Simulation summary

Q: What does HSE06 give for an O dangling bond (backed by one Si) with added CH3 near the interface of SiO2 on Si(001) (model 2) (a-SiO2 side of interface 2, d = 3.8 Å) (remark: one site in one model; shallow levels aren't counted; a lower structure may be missing)?
A: The defect charge stable across the Si bandgap is 0.00 e.

Q: What does r2SCAN give for a regular Hf atom (as a self-trapping site) near the interface of HfO2/SiO2 on Si(110) (within amorphous SiO2, 0.5 Å from interface 3 (second SiO2/HfO2 boundary), 5 O neighbours at the site) (remark: one site in one model; shallow levels aren't counted)?
A: The defect charge stable across the Si bandgap is 0.00 e.